| Compound | Space group | Method | DOS at the Fermi level [per eV per atom] |
|---|---|---|---|
| cubic TmPd2Sn | Fm-3m | r²SCAN | 0.42 |
| orthorhombic TiFe5 | Cmmm | r²SCAN | 0.65 |
| cubic ScTiCo4 | F-43m | r²SCAN | 0.88 |
| tetragonal Ba3LaTi4O12 | P4/mmm | r2SCAN+U | 0.15 |
| orthorhombic Sc3CoAs2 | Pnma | r²SCAN | 0.33 |
| CaHfTiPt2 | I-4m2 | r²SCAN | 0.46 |
| monoclinic Tl3ScCr2Se6 | C2/m | r²SCAN | 0.039 |
| orthorhombic LaYCu2 | Amm2 | r²SCAN | 0.77 |
| tetragonal La2Ir4AsP3 | P-4m2 | r²SCAN | 0.41 |
| orthorhombic AuSb3 | Cmmm | r2SCAN+rVV10 | 0.46 |
| cubic Mo6GaGe | Pm-3 | r²SCAN | 0.50 |
| Y2Pd5Ag | Pbam | r²SCAN | 0.18 |
| orthorhombic Sr3Mg3Ag8 | Immm | r²SCAN | 0.38 |
| monoclinic Mg2PtSn2 | C2/m | r²SCAN | 0.34 |
| monoclinic Hf2RhGa3 | Cm | r²SCAN | 0.46 |
| cubic ScHfNiPt | F-43m | r²SCAN | 0.76 |
| orthorhombic YCu6Zn6 | Immm | r²SCAN | 0.39 |
| monoclinic NaPb2OsO6 | P21/c | r²SCAN | 0.28 |
| hexagonal BaPd6In4 | P-6m2 | r²SCAN | 0.41 |
| monoclinic CsV2Br6 | C2/m | r2SCAN+U+rVV10 | 0.41 |
| monoclinic MnFePd3 | C2/m | r²SCAN | 0.48 |
| Sc2PdGa2 | P4/mbm | r²SCAN | 0.58 |
| orthorhombic BaYSi2 | Cmcm | r²SCAN | 0.14 |
| orthorhombic La12GeSi5 | Immm | r²SCAN | 0.73 |
| cubic Mg2Cu6Ga5 | Pm-3 | r²SCAN | 0.24 |
| orthorhombic Sc4Ni3Ir | Pmmm | r²SCAN | 0.59 |
| TmRhIn | P-62m | r²SCAN | 0.56 |
| tetragonal BaNiAuP | P4/nmm | r²SCAN | 0.60 |
| Ta11Ga4 | P2/m | r²SCAN | 0.57 |
| Pt12In3Al | P4/mmm | r²SCAN | 0.76 |
| orthorhombic YSc5In2 | Pbam | r²SCAN | 0.68 |
| cubic La4Rh7Bi6 | Im-3m | r²SCAN | 0.61 |